Calculated properties

MoCl4* + SiH3* → MoCl3* + SiH3Cl* over the Mo/Si-terminated (110) surface of the tetragonal polymorph of MoSi2
functional: harmonic transition-state theory on RPBE//rev-vdW-DF2
base-10 logarithm of the per-site forward rate constant in s⁻¹ at 200 °C and unit coverages: 4.8
base-10 logarithm of the per-site forward rate constant in s⁻¹ at 300 °C and unit coverages: 6.3
base-10 logarithm of the per-site forward rate constant in s⁻¹ at 400 °C and unit coverages: 7.4
common logarithm of the rate constant of the back reaction in s⁻¹ per site, at 300 °C and unit coverages: 8.9

α-cristobalite SiO2(101) slab bearing 4.9 single silanols (≡Si-OH) per square nanometer of surface, band of the bend of CH bonded to two C and Hf (mixed with the C-C stretch of CH bonded to two C and Hf; the highest in wavenumber of 7 such; 2 modes per cell) at the reacting site after the step O-H* + Hf(MeCp)2Me(OMe) → O-Hf(MeCp)Me(OMe)* + MeCpH, lateral cell size 1.6 nm²
functional: r²SCAN+rVV10
remark: the product may have lower forms
weight of the assigned motion in the band: 43 %

Ir(acac)(CO)2* → Ir(CO)2* + acac* on Ir(111) with 7.4 O per nm² preadsorbed, 1.61 nm² cell, acac: acetylacetonate
functional: rev-vdW-DF2
remark: the barrier may be far too high, as the path may not begin at the reactant's lowest pose; DFT didn't follow the whole path
Ir-O separation at the saddle point for the dissociating bond: 2.24 Å
imaginary frequency of the transition state (magnitude, rigid slab): 76 cm-1
net Bader charge of the adsorbate at the transition state: -0.31 e
zero-point vibrational energy correction to the forward reaction barrier: -0.06 eV

amorphous In-Zn oxide (In:Zn = 1:3), O atom (bonded to 3 In and 1 Zn; 3.66 Å from the defect) at an O vacancy (charge +2; the missing O was bonded to 3 In and 1 Zn; nearest metals In at 2.0 Å, Zn at 2.3 Å, In at 2.4 Å, In at 2.7 Å and In at 3.5 Å)
functional: HSE06 on r²SCAN geometries
remark: such values missed their lab check; a learned potential made the glass; includes a lasting rearrangement of the glass
oxygen-17 quadrupolar coupling C_Q: -2.05 MHz

bare Cu(111) slab, one impact of a neutral 25 eV Cl atom, incident perpendicular to a 0 K slab, targeted 0.1 Å from the uppermost Cu atom, undeflected path passing 0.10 Å from a top Cu atom and 1.36 Å from one 2.1 Å below the top
functional: r²SCAN molecular dynamics
remark: one trajectory, not a mean
Cl projectile depth at deepest penetration (from the topmost host atom, positive downward): -1.19 Å
smallest projectile–Cu internuclear distance during the collision: 1.31 Å
energy of the most energetic Cu recoil in the target: 22.48 eV

SiH2Cl2* → SiHCl2* + H* step on Ni/Si-terminated NiSi(111) carrying 1.9 preadsorbed N,N'-dimethylacetamidinate (Me-amd) ligands per nm², 1.54 nm² cell, Me-amd: N,N'-dimethylacetamidinate
functional: harmonic transition-state theory on r²SCAN+rVV10//rev-vdW-DF2
remark: the same calculation in rev-vdW-DF2 missed its lab check on clean surfaces' barriers; the barrier may be too high, as the path starts above the reactants' lowest state; the layer rearranges into a higher form than its reference, and a lower one may exist; the search may have missed a lower arrangement of the layer; the saddle is mainly another motion than the bond's breaking
log10 of the probability of reaction per impinging gas molecule at 300 °C, provided the layer does not block it: -3.4

gas-phase ion-pair formation e⁻ + MgCp(NHMe) → Mg(NHMe)⁺ + Cp⁻ + e⁻
functional: CCSD(T)//ωB97X-D3(BJ)
remark: not checked against measurements
thermochemical threshold at 0 K: 8.83 eV

amorphous InGaZnO4 with 6.9 OH/nm², band of the bend of OH bonded to Ga and In (the 3rd highest in wavenumber of 4 such; 2 modes per cell) at the reacting site before the step O-H* + O-AlCl2* → (O)2AlCl* + HCl (earlier: AlCl3 monomer binds at O-H and loses Cl as HCl), lateral cell size 1.2 nm²
functional: r²SCAN+rVV10
remark: not checked against measurements; one small patch, and a learned potential made the glass; other bonds also changed, which the equation doesn't show
infrared intensity per cell for polarization perpendicular to the surface: 14 km/mol